Crystal & Case & Functional & Remark & Result \\
\hline
Sn diffusion along the Σ9 (221)[1-10] symmetric tilt grain boundary in fcc Rh & - & r2SCAN meta-GGA & this method missed its lab check & migration barrier of the pair of substitutional Sn and a vacancy on Rh sites (along [1-10]) 1.54 eV; migration barrier of the pair of substitutional Sn and a vacancy on Rh sites (along [11-4]) 1.84 eV; migration barrier of the Sn interstitial or interstitialcy (along [1-10]) 0.95 eV; migration barrier of the Sn interstitial or interstitialcy (along [11-4]) 1.48 eV \\
Sn diffusion along the Rh(111)/O-terminated α-quartz SiO$_2$(0001) coincidence interface & matched at 13:4 surface cells, rotated by 13.9°, SiO2 strained by -1.5% and -1.5% & DFT (PBEsol) & the same calculation in r2SCAN missed its lab check; an idealized interface & migration barrier of the pair of substitutional Sn and a vacancy on Rh sites (along [-101]) 2.41 eV; migration barrier of the pair of substitutional Sn and a vacancy on Rh sites (along [1-21]) 2.41 eV \\